Calculated properties

Task: estimate the LAK with a full core hole on r2SCAN geometries result for an O atom (neighbours Zn at 1.88 Å (which has 4 O), Zn at 2.02 Å (5 O), Zn at 2.06 Å (4 O), In at 2.32 Å (4 O); 3.4 Å from the defect) at an O vacancy (charge 0; the missing O was bonded to 1 In and 3 Zn; nearest metals Zn at 1.7 Å, In at 1.9 Å, Zn at 1.9 Å, Zn at 2.2 Å and Zn at 3.0 Å) in amorphous ternary oxide containing indium and zinc in a mole ratio of 1 to 3 (remark: such values missed their lab check; a learned potential made the glass; it may ionize in a larger cell).
Answer: E_onset(with defect) − E_onset(without defect) for the same atom's O K-edge absorption 0.01 eV and O K-edge absorption centroid shift relative to the same atom without the defect 0.14 eV

Q: What does r2SCAN with half a core hole give for an O atom (of a hydroxyl; neighbours In at 2.14 Å (which has 6 O), In at 2.17 Å (6 O), In at 2.20 Å (5 O); H at 1.044 Å; 1.04 Å from the defect) at interstitial H (charge +1; as a hydroxyl; nearest metals In at 2.5 Å, In at 2.6 Å, In at 2.7 Å, In at 2.7 Å and In at 2.7 Å) in amorphous-phase In₂O₃ (remark: such values missed their lab check; a learned potential made the glass)?
A: The E_onset(with defect) − E_onset(without defect) for the same atom's O K-edge absorption is 1.48 eV and the O K-edge absorption centroid shift relative to the same atom without the defect is 2.20 eV.

Q: What does r2SCAN with a full core hole give for an O atom (neighbours Ga at 1.93 Å (which has 4 O), Zn at 1.96 Å (3 O), In at 2.13 Å (5 O), In at 2.48 Å (5 O); 2.03 Å from the defect) at an O vacancy (charge +2; the missing O was bonded to 2 In and 1 Zn; nearest metals In at 1.9 Å, In at 2.3 Å, Zn at 2.4 Å, Ga at 3.4 Å and Ga at 3.5 Å) in amorphous InGaZnO4 (remark: such values missed their lab check; a learned potential made the glass; includes a lasting rearrangement of the glass)?
A: The E_onset(with defect) − E_onset(without defect) for the same atom's O K-edge absorption is 0.18 eV and the O K-edge absorption centroid shift relative to the same atom without the defect is -0.25 eV.

Task: estimate the r2SCAN with a full core hole result for an O atom (neighbours Ga at 1.83 Å (which has 4 O), Zn at 1.86 Å (4 O), In at 2.04 Å (5 O); 3.11 Å from the defect) at an O vacancy (charge 0; the missing O was bonded to 1 In and 3 Zn; nearest metals In at 1.2 Å, Zn at 2.0 Å, Zn at 2.4 Å, Zn at 2.8 Å and Zn at 3.3 Å) in amorphous InGaZnO_x (In/Ga/Zn molar ratio 3/1/1) (remark: such values missed their lab check; a learned potential made the glass).
Answer: E_onset(with defect) − E_onset(without defect) for the same atom's O K-edge absorption -0.30 eV and O K-edge absorption centroid shift relative to the same atom without the defect 0.21 eV